{"formula": "Ge3Sn", "sg": "No. 156", "case": "Al_Ge defect (next to 1 Ge and 3 Sn), sublattice concentration 1/27", "xc": "SCAN", "DOS near E_F (about ±0.4 eV) [states/eV per atom]": 0.122}
{"formula": "Nb3CN2", "sg": "No. 38", "case": "C_i[0] defect, 30 atoms/cell", "xc": "PBE", "DOS near E_F (about ±0.4 eV) [states/eV per atom]": 0.270}
{"formula": "AuGaAl", "sg": "No. 119", "case": "+4.5% biaxial strain in the (001) plane", "xc": "rev-vdW-DF2", "DOS near E_F (about ±0.4 eV) [states/eV per atom]": 0.298}
{"formula": "beta-Cr2N", "sg": "No. 162", "case": "C_N defect (site 1 of 2), sublattice concentration 1/9", "xc": "PBEsol+U", "DOS near E_F (about ±0.4 eV) [states/eV per atom]": 1.015}
{"formula": "WTaS2Se2", "sg": "P-6m2", "xc": "rev-vdW-DF2", "DOS near E_F (about ±0.4 eV) [states/eV per atom]": 0.365}
{"formula": "WSi2", "sg": "No. 71", "case": "In_Si defect, (100)-oriented, in-plane biaxial strain of -0.5%, 1 of 18 sites doped", "xc": "PBEsol", "DOS near E_F (about ±0.4 eV) [states/eV per atom]": 0.168}
{"formula": "In3AsSb2", "sg": "P-3m1", "xc": "revTPSS", "DOS near E_F (about ±0.4 eV) [states/eV per atom]": 0.475}
{"formula": "LaNi2As2", "sg": "No. 67", "case": "Co_Ni defect (4-fold site), sublattice concentration 1/12", "xc": "PBEsol", "DOS near E_F (about ±0.4 eV) [states/eV per atom]": 0.506, "spin polarization P close to the Fermi level [%]": -6.50, "total magnetization of the cell [μB]": 0.980, "max. atomic spin moment m_s [μB]": 0.799}